Computed values

crystal	symmetry	system	method	result
Ge$_{2}$BiGaTe$_{5}$	Cm	fixed Ge$_{2}$BiSbTe$_{5}$ cell	HSE06	calculated lowest direct bandgap 0.762 eV
CsCl-type InRh	-	-3% (001) biaxial strain	r2SCAN	N(E) within ~0.2 eV of E$_{F}$ 0.307 states/eV per atom; mean Fermi velocity ⟨v$_{F}$⟩ 7.312 10⁵ m/s; average of the two in-plane principal stresses (tension taken as positive) -1.387 GPa
In$_{5}$CuZr	P4/mmm	-	r2SCAN+SOC	cell volume per atom 21.8 Å³/atom
Sn$_{3}$FeMn$_{2}$	Cmmm	-	SevenNet-0 (machine-learned potential)	minimum optical phonon frequency ω$_{min}$ at the Γ point (imaginary modes negative) 54.29 cm⁻¹